First-principles data

1. silicon-rich amorphous SiN:H containing 13 at.% hydrogen (modeled as Si₅₂N₅₆H₁₆), reaction Si-Si + H2 → Si-H + H-Si of one molecule with one Si-Si bond, at one 2.26 Å bond picked for a low transition state, with the attacked Si bonded to 3 N and 1 Si, and the leaving Si to 3 N and 1 Si at angles of 96°, 109° and 122° to the bond: r2SCAN+rVV10 (remark: the glass is a bond-switching model; a higher saddle may lie on the way) zero-point correction to ETS, with the free gas and the empty glass as reference 0.12 eV
2. tantalum at the asymmetric Σ9 (111)/(-1-15)[1-10] tilt boundary in face-centered cubic copper, one solute atom per 1.00 nm²: DFT-r2SCAN (remark: only its sign was checked against measurements) solute-induced change in the work of separation per solute atom in the Rice-Wang model, solute staying where cleavage leaves it (negative = embrittling) 0.91 eV, change in ideal work of separation per area, solute remaining where cleavage leaves it 0.15 J m-2
3. the reaction Ir(EtCp)(cod)* → Ir(EtCp)* + cod* on Ir(211) precovered with 7.7 NH per nm², 1.82 nm² cell, cod: 1,5-cyclooctadiene: rev-vdW-DF2 (remark: this method missed its lab check on clean surfaces' barriers; an adsorbed state may be short-lived; the path may rise further; only an estimate, as no saddle converged) forward activation barrier from the adsorbed reactant 2.38 eV
4. dangling bond on a Ga atom back-bonded to two As and one O, near the interface between Al₂O₃ and In₀.₅Ga₀.₅As(001) terminated by cations, 0.5 Å into the In0.5Ga0.5As from interface 1, the upper cation-terminated (001) face of In0.5Ga0.5As against Al2O3, total charge 0, reaction: among the atoms of Ga• + NH3, a step that breaks N-H and forms Ga-H and Al-O: DFT-r2SCAN (remark: one path at one site in one model; not checked against measurements) initial-state energy on the reaction path, measured from the bare neutral dangling bond and isolated NH₃ -0.49 eV
5. (110)-stacked superlattice of perovskite-structured SrTiO₃ and CaTiO₃, 3 and 1 cation planes in turn, stress-free, space group Pnc2, pseudocubic axes a ≤ b: DFT (LDA) (remark: the same calculation in PBEsol on the r2SCAN+rVV10 structure missed its lab check) optical relative permittivity parallel to a 6.26, optical dielectric constant along the b axis 6.26, high-frequency dielectric constant along c 6.06
6. reaction AlH3(N(CH3)3)* → AlH3* + N(CH3)3* on Al-terminated Al3Ti(110) precovered with 17.9 Ti per nm², 1.4 nm² cell: harmonic transition-state theory on optB88-vdW//rev-vdW-DF2 (remark: the same calculation in rev-vdW-DF2 missed its lab check on clean surfaces' barriers; the program warned about an electronic state; an adsorbed state may be short-lived; it may split as it lands; the surface itself rearranges; may be too fast, as any rise to the separated fragments isn't counted; further bonds break past the saddle) base-10 logarithm of the forward reaction rate constant in s⁻¹ at 200 °C 5.8, base-10 logarithm of the forward reaction rate constant in s⁻¹ at 300 °C 7.3, base-10 logarithm of the forward reaction rate constant in s⁻¹ at 400 °C 8.3
7. wurtzite AlN in P63mc, Y on Al's site next to a vacancy of Al, charge -2, spin 1/2, about Cs symmetry, nucleus: N with 4 Al at 1.88 to 1.91 Å, 2.88 Å from the atom with the most spin, mean of 2 alike: DFT-HSE06 ¹⁴N principal hyperfine coupling constant (smallest in magnitude) 1.84 MHz, intermediate-magnitude principal value of the ¹⁴N hyperfine tensor 1.87 MHz, largest-magnitude principal component of the nitrogen-14 hyperfine interaction 7.13 MHz, part of the ¹⁴N hyperfine constant a_iso due to core-electron spin polarization -1.56 MHz
8. tetragonal TiTaN₂ in I4₁/amd, interstitial fluorine atom, most stable site, F next to 1 Ti and 2 Ta and 4 N, host N displaced off the lattice sites: DFT-r2SCAN (remark: the real crystal is probably full of vacancies, unlike this ideal one) minimum F-Ti distance 2.04 Å, minimum F-Ta distance 2.11 Å, minimum F-N distance 2.16 Å, distance from F to the nearest ideal N lattice site (vacant) 0.74 Å
9. one Fe adatom at the A step of Ag(111), the step with a square microfacet: RPBE total-energy difference, adatom at the base of the step minus adatom on the terrace -0.511 eV
10. 2H-WSe₂ in P6₃/mmc, oxygen substitutional on selenium adjacent to a vacancy on the tungsten sublattice, 2H polytype, at the measured lattice, charge -1, Cs symmetry: DFT-r2SCAN (remark: the ground state's spin is unsure) ⟨d(O–W)⟩ over 2 W neighbors of the defect O 1.952 Å, total spin magnetic moment 1 μ_B
11. O vacancy with added 2 F near the interface of SiO2 on the polar faces of 4H-SiC, 0.7 Å into the amorphous SiO2 from interface 2, the C face, (000-1), of 4H-SiC against SiO2: DFT-HSE06 (remark: one site in one model; not checked against measurements) binding energy (positive if bound) relative to 2 separate atoms of interstitial F 7.3 Å into the 4H-SiC (Fermi level at the VBM of 4H-SiC) 7.99 eV, binding energy (positive if bound) relative to 2 separate atoms of interstitial F 7.3 Å into the 4H-SiC (Fermi level at mid-gap of 4H-SiC) 9.25 eV
12. surface reaction cyclo[C(CH₂CH₃)(SiCl)CHCHCHCH](ads) → EtCp(ads) + SiCl(ads) on CoSi₂(110) with mixed Co/Si termination: harmonic transition-state theory on r2SCAN+rVV10//rev-vdW-DF2 (remark: the same calculation in rev-vdW-DF2 missed its lab check on barriers) base-10 logarithm of the forward reaction rate constant in s⁻¹ at 200 °C 6.5, base-10 logarithm of the forward reaction rate constant in s⁻¹ at 300 °C 7.8, base-10 logarithm of the forward reaction rate constant in s⁻¹ at 400 °C 8.7, log10 of the reverse reaction rate per site in s⁻¹ at unit coverages and 300 °C 1.1
13. IrSi in Pnma, Sb migration by the vacancy mechanism, on Si's site, paired with a vacancy of Si, axes b < a < c: DFT-r2SCAN (remark: this method missed its lab check; an upper bound) Ea for diffusion at constant cv 1.05 eV
14. Ir atom inserted into amorphous GeSe, charge -1, mean over cells' lowest sites: DFT-r2SCAN (remark: this method missed its lab check; a learned potential made the glass) dNN of Ir 2.39 Å
15. 4H-SiC, beryllium substitutional on silicon adjacent to a germanium substitutional on silicon, 4H polytype, charge -1, spin 1/2, on the hexagonal site of Si and the hexagonal site of Si, about C1 symmetry, nucleus: C with 4 Si at 1.88 to 1.90 Å, 2.97 Å from the atom with the most spin, mean of 2 alike: r2SCAN on HSE06 geometries spin density integrated over the atom's Voronoi cell 0.038 electrons
16. wurtzite GaN in P6₃mc, iron substitutional on gallium adjacent to a silicon substitutional on gallium, charge +1, spin 5/2, about C1 symmetry: PBEsol on HSE06 geometries net spin magnetization summed over all Fe sites 3.83 electrons, net spin magnetization summed over all Ga sites 0.16 electrons, net spin magnetization summed over all N sites 0.99 electrons, net spin magnetization summed over all Si sites 0.01 electrons
17. α-Al2O3 in R-3c, Nb on Al's site, charge 0, spin 1, about C3 symmetry, nucleus: O with 3 Al at 1.82 to 1.97 Å and 1 Nb at 2.04 Å, 2.04 Å from the atom with the most spin, mean of 3 alike: DFT-HSE06 isotropic ¹⁷O hyperfine constant A_iso 1.49 MHz, ¹⁷O anisotropic hfi parameter (A∥ − a)/2 2.10 MHz, electric quadrupole interaction constant eQV_zz/h of O-17 1.98 MHz, quadrupolar asymmetry parameter ηQ 0.80, spin density integrated over the atom's Voronoi cell 0.086 electrons, integrated p spin density inside the atomic PAW sphere 0.020 electrons
18. amorphous oxide with a metal composition of In:Ga:Zn = 3:2:1, O atom (bonded to 1 In and 2 Ga; 3.91 Å from the defect) at an O vacancy (charge +2; the missing O was bonded to 2 In, 1 Ga and 1 Zn; nearest metals Ga at 2.0 Å, In at 2.1 Å, Zn at 2.2 Å, In at 2.2 Å and In at 3.4 Å): DFT-r2SCAN (remark: such values missed their lab check; a learned potential made the glass) C_Q (e²qQ/h) of ¹⁷O 4.19 MHz, ηQ 0.74
19. HfZrO₄ in Pc, sulfur substitutional on oxygen, on the O site with 2 Hf + 2 Zr neighbours at a mean 2.19 Å, net spin 1 μB at charge +5 and 0 μB at charge +4, in a metastable form at charge +4: DFT-r2SCAN (remark: it has rearranged away from the named sites; one charge is never the lowest (negative U); an unsure charge correction; a lower structure may be missing) mass-weighted structural difference ΔQ = (Σ mi ΔR_i²)^½ between charge states +5 and +4 6.91 amu^½ Å, largest single-atom relaxation between charge states +5 and +4 0.90 Å
20. amorphous InGaZnO4 with 6.9 OH per nm², surface O atom (bonded to Zn and 2 Ga, and to Hf of the adsorbate; 0.6 Å below the adsorbate-free surface's top heavy atom) beside the adsorbed product of the step O-H* + O-Hf(NEtMe)3* → (O)2Hf(NEtMe)2* + HNEtMe (earlier: Hf(NEtMe)4 binds at O-H and loses NEtMe as HNEtMe), coverage 0.86 per nm²: HSE06 ΔSCF on r2SCAN+rVV10 geometries (remark: its lab check passed, but had no case like this; one small patch, and a learned potential made the glass; the surface is metastable, as it has a lower form; the product may have lower forms) O 1s core ionization energy (relative to the vacuum level of the surface with no adsorbate, calibrated using one experimental peak) 535.56 eV, O 1s CLS relative to the substrate component 1.03 eV
21. amorphous In-Zn oxide (In:Zn = 1:2), O atom (bonded to 1 In and 3 Zn at 1.94 to 2.24 Å), defect-free, quenched sample 6: LAK on r2SCAN geometries (remark: such values missed their lab check; a learned potential made the glass) C_Q (e²qQ/h) of ¹⁷O 3.62 MHz
22. normal spinel MgAl₂O₄, erbium substitutional on magnesium, in the growth that favours it most, with chemical potentials relative to the elements of -1.71 eV for Er and -0.73 eV for Mg: r2SCAN with HSE06 band edges + a polaron self-interaction correction (remark: the guest's 4f shell is frozen; not checked against measurements) formation energy (charge 0, Fermi level at VBM) 3.76 eV
23. H_i near the HfO₂/GaN(0001) interface, 4.6 Å into the amorphous HfO2 from interface 2, the N face, (000-1), of GaN against HfO2, bonded to 1 O at charge +1, bonded to 3 Hf at charge -1: DFT-HSE06 (remark: one site in one model; a metastable level; the H stays a proton, with its electrons on the stack's own atoms; this method missed its lab check) defect transition level (0/-1) above EV of GaN 1.57 eV, (0/-1) charge transition level below the CBM of GaN 1.64 eV, Et − Ev (0/-1), a-HfO₂ 2.49 eV, conduction band minimum of amorphous HfO₂ minus the (0/-1) charge transition level 3.07 eV
24. amorphous oxide with a metal composition of In:Ga:Zn = 1:3:6, O atom (bonded to 1 In and 3 Zn; 2.54 Å from the defect) at interstitial H (charge -1; as H on metal; nearest metals Zn at 1.7 Å, Zn at 1.8 Å, Zn at 1.9 Å, Zn at 2.4 Å and Ga at 3.1 Å): HSE06 on r2SCAN geometries (remark: such values missed their lab check; a learned potential made the glass; usually not the lowest form at this charge; includes a lasting rearrangement of the glass) C_Q (e²qQ/h) of ¹⁷O 2.12 MHz
25. clean TiN(100) surface, surface Ti atom (bonded to 5 N, and to Cl of the adsorbate; 0.1 Å below the adsorbate-free surface's top heavy atom; one of 2 alike) beside the adsorbed product of the step TiCl3* → TiCl2* + Cl* (earlier: TiCl4 dissociates at its bond to Cl), coverage 0.86 per nm²: PBEsol ΔSCF on r2SCAN+rVV10 geometries (remark: its lab check passed, but had no case like this; its calibration, in a metal, may not carry over; the product may have lower forms) EB(Ti 2p3/2) (EF = 0, calibrated to one experimental line) 454.85 eV
26. O2 adsorbed on Ru(10-15) precovered with 2.4 Me-amd per nm², 1.69 nm² cell, Me-amd: N,N'-dimethylacetamidinate: optB88-vdW//rev-vdW-DF2 (remark: the same calculation in rev-vdW-DF2 missed its lab check on clean surfaces; an adsorbed state may be short-lived; it may split as it lands) chemisorption or physisorption energy (negative if bound) -2.37 eV
27. monoclinic HfO₂, tantalum substitutional on hafnium adjacent to an interstitial hydrogen atom, charge -1, spin 1/2, about C1 symmetry, nucleus: Ta with 1 H at 1.79 Å and 7 O at 2.07 to 2.31 Å, part of the defect and with the most spin: PBEsol on HSE06 geometries (remark: transition-metal guests' couplings missed their lab check; the orbital term is left out, and may be large; the isotropic part lacks core polarization) tantalum-181 axial hyperfine constant (A∥ − a)/2 -60.4 MHz
28. 2H-WS2 (P63/mmc) with Se on 1% of the S sites (3.7×10²⁰ cm⁻³), bulk layered crystal, periodic array of neutral dopants, at the undoped r2SCAN+rVV10 lattice: r2SCAN+rVV10 (remark: not checked against measurements) average linear lattice strain if the cell were allowed to relax 0.056 %, c-axis lattice strain upon cell relaxation 0.093 %, relative change in lattice parameter perpendicular to c at zero stress 0.037 %, ratio of linear lattice strain to dopant concentration, ε/N 1.51 Å³, calculated lattice-strain contribution to the doping-induced band gap change 0.004 eV
29. first intermediate on the HF₂⁻ route, with NH₄⁺, for aqueous cleavage of the Si–Ge bond of Si(GeH₃)₂(OH)–GeH₃ (cluster model of SiGe), 3 further explicit waters, etchant at 1 mol/L, its parts already together, associative path; at this point: adduct: ωB97M-V/SMD//B3LYP-D4 Wiberg bond index (WBI) for the Si-Ge bond to the departing group 0.70, IAO atomic charge at the Si centre 0.92 e, net atomic charge of the leaving Ge from IAO population analysis -0.05 e, Si-F WBO (newly formed bond) 0.37
30. bare hexagonal-structure La₂O₃(0001) slab, band of the antisymmetric Mo-O stretch of O bonded to La and Mo (2 modes per cell) at the reacting site after the step MoO2Cl2 → MoO2Cl* + Cl*, 1.2 nm² cell: DFT-PBEsol (remark: not checked against measurements; the product may have lower forms) infrared band strength per cell for out-of-plane polarisation 0.8 km/mol
31. interstitial F in a stack of amorphous HfO2 and amorphous SiO2 between TiN(001) electrodes with 1.7 more O per nm², 2.6 Å inside the electrode from interface 1 (with the amorphous HfO2), 8.6×10¹³ per cm²: LAK (remark: one site in one model; not checked against measurements) defect formation energy for electrons exchanged with the electrode Fermi level, with respect to F₂ molecules 1.75 eV
32. cubic C in Fd-3m, yttrium at a substitutional site, net spin 1 μB at charge +2 and 0 μB at charge +1: DD-r2SCAN (remark: may be a broken-symmetry spin state; the spin is unsure; such values missed their lab check) ΔE_rel at q = +2, initial geometry q = +1 0.33 eV, mean number of phonons emitted (Huang–Rhys factor) on relaxing in charge state +2 from the charge +1 geometry 13, effective vibrational quantum ħΩ at charge +2 along the generalized coordinate Q between charge states +2 and +1 24 meV, ΔE_rel at q = +1, initial geometry q = +2 0.29 eV, mean number of phonons emitted (Huang–Rhys factor) on relaxing in charge state +1 from the charge +2 geometry 12, effective vibrational quantum ħΩ at charge +1 along the generalized coordinate Q between charge states +2 and +1 24 meV